Calculated properties

## amorphous oxide of In and Zn in the atomic ratio 2:1, Zn atom (with a share of the trapped electrons; neighbours O at 1.96, 1.99 and 2.08 Å; nearest metal In at 2.82 Å; 4.08 Å from the defect) at interstitial H (charge -1; as a hydroxyl; nearest metals Zn at 2.5 Å, In at 2.5 Å, Zn at 2.5 Å, In at 2.9 Å and Zn at 3.1 Å)
r²SCAN results
remark: a learned potential made the glass; it may ionize in a larger cell; metals trap two of the electrons, and in HSE06 such forms are almost never as stable as charge +1
gain of s electrons in the atom's sphere (relative to the same atom without the defect): 0.05

## amorphous oxide of Ga and Zn in the atomic ratio 2:1, Zn atom (with a share of the trapped electrons; neighbours O at 2.02 and 2.14 Å; H at 1.75 Å; nearest metal Ga at 2.42 Å; 1.16 Å from the defect) at an O vacancy with one H 2.3 Å away (charge -1; as H on metal; the missing O was bonded to 2 Ga and 1 Zn; the metals nearest to the vacant site are Zn at 1.2 Å, Ga at 1.7 Å, Ga at 2.5 Å, Ga at 3.0 Å and Ga at 3.1 Å)
r²SCAN results
remark: a learned potential made the glass; metals trap two of the electrons
gain of s electrons in the atom's sphere (relative to the same atom without the defect): 0.10

## amorphous In-Ga-Zn oxide (In:Ga:Zn = 2:3:1), Ga atom (with a share of the trapped electrons; neighbours O at 1.92, 1.92 and 1.93 Å; nearest metal Zn at 2.54 Å; 1.42 Å from the defect) at an O vacancy with one H 2.5 Å away (charge -1; as H on metal; the missing O was bonded to 2 Ga and 1 Zn; the metals nearest to the vacant site are Ga at 1.4 Å, Zn at 1.6 Å, Ga at 2.9 Å, Ga at 3.4 Å and Zn at 3.4 Å)
r²SCAN results
remark: a learned potential made the glass; metals trap two of the electrons, and in HSE06 such forms are almost never as stable as charge +1
gain of s electrons in the atom's sphere (relative to the same atom without the defect): 0.12